First-principles data

Within r²SCAN on HSE06 geometries, a W substitutional on In complexed with a Mg substitutional on Zn in InGaZnO4 (P2/m) (Ga and Zn arranged in rows, spin-1/2 defect of charge +2, on the In site surrounded by 6 O at 2.19 Å on average, symmetry close to C1) (remark: sensitive to the k-mesh) is found to have a sum of Ga atomic spin populations of 0.01 electrons, a sum of In atomic spin populations of 0.04 electrons, a sum of Mg atomic spin populations of 0.00 electrons, a sum of O atomic spin populations of 0.21 electrons, a sum of W atomic spin populations of 0.74 electrons and a sum of Zn atomic spin populations of 0.00 electrons.
a •As≡Ga3 dangling bond with an added F, near the interface of HfO2 on GaAs(110) (0.9 Å from interface 1 into the GaAs, whose upper (110) face abuts HfO2) was studied in r2SCAN (remark: one site in one model; shallow levels aren't counted; a lower structure may be missing; the passivant doesn't stay bonded at the defect; the defect moves or rebonds away from this site), where its thermodynamically stable charge state for all Fermi levels in the GaAs gap equals -2 e.